Calculated properties

ZrAgZnSn (space group Pmmm), Ta substituting for Zr, 1 in 8 | r²SCAN | electronic density of states near the Fermi level (within about 0.4 eV) 0.334 states/eV per atom
SrGeF6 (space group Immm) | HSE03 | theoretical energy gap 8.35 eV
Ba3O9Ti2Zr (space group P-3m1), neutral Zr-on-Ba antisite (ZrBa) (site 2 of 2), 30-atom cell, from the pure elements | PBEsol (remark: doubtful: the cell's symmetry or starting geometry may have kept it from a lower structure) | defect formation enthalpy ΔHf 4.19 eV
InGa2N2As (space group Imm2), neutral Ga vacancy (next to 2 N), 30-atom cell | PBEsol | electronic density of states near the Fermi level (within about 0.4 eV) 0.091 states/eV per atom
AsCoNb4 (101) (space group P4/mcc), 5.9 Å film | HSE06 | electronic density of states near the Fermi level (within about 0.2 eV) 0.552 states/eV per atom
AgCu3Zn4 (space group P4/mmm), neutral Ag-on-Cu antisite (AgCu) (site 2 of 3), 32-atom cell, from the pure elements | r2SCAN+SOC (remark: doubtful: it includes the strain energy of another functional's geometry) | defect formation enthalpy ΔHf 0.12 eV
BaCaAsF, (101) film, about 8 Å thick (on the ordered crystal's own axes), with Pb for the outermost Ca | PBEsol | E_vac − E_CBM 2.81 eV
Al8Hf3Nb (space group Cm), substitutional Ga on the Al site (GaAl) (site 2 of 4), 1 in 24 | PBEsol | substitution energy E_sub -0.06 eV
Al3B3As4Sb2 (space group P3m1), S substituting for As (site 2 of 4), 1 in 12 | PBEsol | substitution energy E_sub 0.02 eV
MoNb14Ta (space group P4/mmm), neutral N interstitial defect (N(i)), 32-atom cell | HSE06 | electronic density of states near the Fermi level (within about 0.4 eV) 0.932 states/eV per atom
Al2AsB3P4 (space group R3m) | PBEsol (remark: doubtful: the gap is so narrow that the bands may be inverted) | hole eff. mass (directional harmonic avg.) 0.398 m₀
CsNa2S4Ta (100) (space group I-42m), 14.4 Å film | HSE06 | E_vac − E_VBM 6.53 eV